cubic LiRaF₃ [Pm3̄m], carriers: electrons / full matrix elements in PBEsol, on HSE06's bands / full-matrix-element electron mobility: 22 cm² V⁻¹ s⁻¹
trigonal Pb₃TeI₃Cl [P3̄m1], carriers: electrons / full matrix elements in PBEsol, on HSE06's bands / full-matrix-element electron mobility: 100 cm² V⁻¹ s⁻¹
trigonal BaZnO₂ [P3₁21], carriers: electrons / full matrix elements in PBEsol, on HSE06's bands / full-matrix-element electron mobility: 64 cm² V⁻¹ s⁻¹
6H-PbI₂ [P3m1] / full matrix elements in PBEsol, on HSE06's bands / full-matrix-element electron mobility: 40 cm² V⁻¹ s⁻¹